DFT results

1. K3Sr2BiO6 (potassium strontium bismuth oxide) (space group C2/m): r2SCAN meta-GGA ΔHf -1.99 eV/atom
2. Cu2TaSe4 (copper tantalum selenide) (space group P-42m): r2SCAN+rVV10 ΔHf -0.49 eV/atom
3. kagome metal KV3Sb5: r2SCAN+rVV10 ΔHf -0.30 eV/atom
4. C2HO2Cl3 (space group P21/c): r2SCAN+rVV10 ΔHf -0.68 eV/atom
5. U-Mo compound U2Mo (space group Fmmm): r2SCAN meta-GGA ΔHf 0.09 eV/atom
6. Y-Pt-Al compound Y2PtAl3 (space group P6_3/mmc): r2SCAN meta-GGA ΔHf -0.87 eV/atom
7. C11H11N3O7 (space group P-1): r2SCAN+rVV10 ΔHf -0.49 eV/atom
8. Ti12NiAl3 (space group P4/mmm): r2SCAN meta-GGA ΔHf -0.21 eV/atom
9. MgHf3Ru2 (space group P4/mmm): r2SCAN meta-GGA ΔHf -0.48 eV/atom
10. Co7B3 (cobalt boride) (space group P6_3mc): r2SCAN meta-GGA ΔHf -0.13 eV/atom
11. LaAcAs2 (lanthanum actinium arsenide) (space group R-3m): r2SCAN+rVV10 ΔHf -1.80 eV/atom
12. K3AcPu2O9 (potassium actinium plutonium oxide) (space group C2): r2SCAN+U ΔHf -2.66 eV/atom
13. Sc3RuB7 (scandium ruthenium boride) (space group Cmcm): r2SCAN meta-GGA ΔHf -0.83 eV/atom
14. Ni-Zn-Al compound Ni2ZnAl (space group P4/mmm): r2SCAN meta-GGA ΔHf -0.47 eV/atom
15. Au-Zn-Ga compound Au4Zn3Ga (space group I4/mmm): r2SCAN meta-GGA ΔHf -0.17 eV/atom
16. TlCdTeBr (space group P3m1): r2SCAN+rVV10 ΔHf -0.67 eV/atom
17. C15H14InNOS (space group P-1): r2SCAN+rVV10 ΔHf -0.07 eV/atom
18. TmCo3P2 (thulium cobalt phosphide) (space group Pmmn): r2SCAN meta-GGA ΔHf -0.92 eV/atom
19. antiperovskite Nd3AlC: r2SCAN meta-GGA ΔHf -0.30 eV/atom
20. K3LiPa2Se6 (potassium lithium protactinium selenide) (space group C2/m): r2SCAN+rVV10 ΔHf -1.63 eV/atom
21. La-Au-Ga compound LaAuGa4 (space group P2_1/m): r2SCAN meta-GGA ΔHf -0.51 eV/atom
22. Sr2Ir4SnGe3 (space group P-4m2): r2SCAN meta-GGA ΔHf -0.61 eV/atom
23. C22H16N2O2 (space group P-1): r2SCAN+rVV10 ΔHf -0.13 eV/atom
24. Ag5BiO4 (silver bismuth oxide) (space group P2_1/c): r2SCAN meta-GGA ΔHf -0.45 eV/atom
25. Mg-Pd-In compound Mg2Pd4In3 (space group P-3m1): r2SCAN meta-GGA ΔHf -0.59 eV/atom
26. SrHoSi4N7 (space group P6_3mc): r2SCAN meta-GGA ΔHf -1.49 eV/atom
27. Na4PbSi2S6 (space group C2): r2SCAN meta-GGA ΔHf -1.14 eV/atom
28. Mg-Zr-Au-Zn compound MgZrAu2Zn2 (space group P-3m1): r2SCAN meta-GGA ΔHf -0.47 eV/atom
29. CaP7 (space group P21/c): r2SCAN meta-GGA ΔHf -0.40 eV/atom
30. KLiNd2Mo4O16 (space group C2/c): r2SCAN meta-GGA ΔHf -2.61 eV/atom
31. Ba(O2)2 (space group C2): r2SCAN meta-GGA ΔHf -1.18 eV/atom
32. PtAt2Br2 (space group Cmmm): r2SCAN+rVV10 ΔHf -0.23 eV/atom